PBE0-D3(BJ)//ωB97X-D3(BJ) gives the gas-phase dissociation Hf(NMe2)3(NEtMe) → Hf(NMe2)2(NEtMe) + NMe2 (remark: not checked against measurements) a BDE at 0 K of 3.97 eV. PBE0-D3(BJ)//ωB97X-D3(BJ) gives the gas-phase dissociation SbHMe2 → SbHMe + CH3 (remark: not checked against measurements) a BDE at 0 K of 2.41 eV. ωB97M-V//ωB97X-D3(BJ) predicts that the gas-phase dissociation WCp2H2 → WCpH2 + Cp (remark: not checked against measurements; a ground state's spin is unsure) has a BDE at 0 K of 5.37 eV. B2GP-PLYP-D3(BJ)//ωB97X-D3(BJ) gives the gas-phase dissociation Rh(MeCp)(cod) → Rh(cod) + MeCp (cod: 1,5-cyclooctadiene) (remark: not checked against measurements) a BDE at 0 K of 4.31 eV. CCSD(T)//ωB97X-D3(BJ) predicts that the gas-phase dissociation GeH2Ph → GeHPh + H (remark: not checked against measurements) has a BDE at 0 K of 2.29 eV. CCSD(T)//ωB97X-D3(BJ) gives F atom loss from gaseous GeF(NH₂)₃ to form Ge(NH₂)₃ (remark: not checked against measurements) a BDE at 0 K of 5.72 eV. r²SCAN-D4//ωB97X-D3(BJ) gives the dissociation of gaseous Ru(OH) into Ru and OH (remark: not checked against measurements; an atom's spin-orbit lowering may be too small) a BDE at 0 K of 3.35 eV. ωB97M-V//ωB97X-D3(BJ) gives the gas-phase dissociation Ir(Me-amd)(C2H4)2 → Ir(C2H4)2 + Me-amd (Me-amd: N,N'-dimethylacetamidinato) (remark: not checked against measurements) a BDE at 0 K of 3.41 eV. r²SCAN-D4//ωB97X-D3(BJ) predicts that the gas-phase dissociation ZnMe(SMe) → ZnMe + SMe (remark: not checked against measurements) has a BDE at 0 K of 3.30 eV. ωB97M-V//ωB97X-D3(BJ) gives bond scission in a free IrF(NH₂) molecule to form IrF and NH₂ (remark: not checked against measurements; includes a large, rough spin-orbit shift; a ground state's spin is unsure) a BDE at 0 K of 3.62 eV. PBE0-D3(BJ)//ωB97X-D3(BJ) gives bond scission in a free W(CO)₃(NH₃) molecule to form W(CO)₂(NH₃) and CO (remark: not checked against measurements) a BDE at 0 K of 3.11 eV. B2GP-PLYP-D3(BJ)//ωB97X-D3(BJ) gives O atom loss from gaseous SOBr₂ to form SBr₂ (remark: not checked against measurements) a BDE at 0 K of 4.16 eV. B2GP-PLYP-D3(BJ)//ωB97X-D3(BJ) gives the gas-phase dissociation AlMeF2 → AlF2 + CH3 (remark: not checked against measurements) a BDE at 0 K of 3.55 eV. PBE0-D3(BJ)//ωB97X-D3(BJ) gives F atom loss from gaseous TeO₂F₂ to form TeO₂F (remark: not checked against measurements) a BDE at 0 K of 3.24 eV. r²SCAN-D4//ωB97X-D3(BJ) predicts that bond scission in a free In(CF₃)₃ molecule to form In(CF₃)₂ and CF₃ (remark: not checked against measurements) has a BDE at 0 K of 2.17 eV. PBE0-D3(BJ)//ωB97X-D3(BJ) predicts that Br atom loss from gaseous FeOBr₂ to form FeOBr (remark: not checked against measurements; the double hybrid and the other functionals disagree) has a BDE at 0 K of 1.79 eV. B2GP-PLYP-D3(BJ)//ωB97X-D3(BJ) predicts that bond scission in a free InCl(NH₂)₂ molecule to form InCl(NH₂) and NH₂ (remark: not checked against measurements) has a BDE at 0 K of 2.95 eV. B2GP-PLYP-D3(BJ)//ωB97X-D3(BJ) predicts that H atom loss from gaseous MoH₂F₄ to form MoHF₄ (remark: not checked against measurements) has a BDE at 0 K of 1.50 eV. r²SCAN-D4//ωB97X-D3(BJ) gives bond scission in a free Ru(CO)(PF₃) molecule to form Ru(PF₃) and CO (remark: not checked against measurements; a ground state's spin is unsure) a BDE at 0 K of 2.16 eV. ωB97M-V//ωB97X-D3(BJ) predicts that the gas-phase dissociation SnH3Ph → SnH3 + Ph (remark: not checked against measurements) has a BDE at 0 K of 3.30 eV. ωB97M-V//ωB97X-D3(BJ) gives the gas-phase dissociation TaOBr2 → TaOBr + Br (remark: not checked against measurements; a ground state's spin is unsure) a BDE at 0 K of 4.53 eV. B2GP-PLYP-D3(BJ)//ωB97X-D3(BJ) gives the gas-phase dissociation BCl(OiPr) → B(OiPr) + Cl (remark: not checked against measurements) a BDE at 0 K of 3.17 eV. ωB97M-V//ωB97X-D3(BJ) gives the dissociation of gaseous Sb(SiH₃) into Sb and SiH₃ (remark: not checked against measurements) a BDE at 0 K of 2.25 eV. PBE0-D3(BJ)//ωB97X-D3(BJ) predicts that Cl atom loss from gaseous NbFCl₂ to form NbFCl (remark: not checked against measurements) has a BDE at 0 K of 4.39 eV. ωB97M-V//ωB97X-D3(BJ) predicts that the gas-phase dissociation MoMeCl4 → MoMeCl3 + Cl (remark: not checked against measurements) has a BDE at 0 K of 2.00 eV. r²SCAN-D4//ωB97X-D3(BJ) gives the gas-phase dissociation SiCl3(NiPr2) → SiCl3 + NiPr2 (remark: not checked against measurements) a BDE at 0 K of 3.70 eV. B2GP-PLYP-D3(BJ)//ωB97X-D3(BJ) predicts that F atom loss from gaseous ReOF₄ to form ReOF₃ (remark: not checked against measurements) has a BDE at 0 K of 4.75 eV. CCSD(T)//ωB97X-D3(BJ) predicts that bond scission in a free LaCl₃(C₂H₄) molecule to form LaCl₃ and C₂H₄ (remark: not checked against measurements) has a BDE at 0 K of 0.67 eV. ωB97M-V//ωB97X-D3(BJ) predicts that the gas-phase dissociation Si(NMe2)(OMe) → Si(OMe) + NMe2 (remark: not checked against measurements) has a BDE at 0 K of 4.00 eV. CCSD(T)//ωB97X-D3(BJ) predicts that the gas-phase dissociation SiEt2Cl2 → SiEtCl2 + C2H5 (remark: not checked against measurements) has a BDE at 0 K of 3.85 eV. PBE0-D3(BJ)//ωB97X-D3(BJ) predicts that the gas-phase dissociation In(allyl)Me2 → InMe2 + allyl (remark: not checked against measurements) has a BDE at 0 K of 1.95 eV. B2GP-PLYP-D3(BJ)//ωB97X-D3(BJ) gives the gas-phase dissociation Ti(NMe2)(OH) → Ti(OH) + NMe2 (remark: not checked against measurements; a ground state's spin is unsure) a BDE at 0 K of 3.70 eV.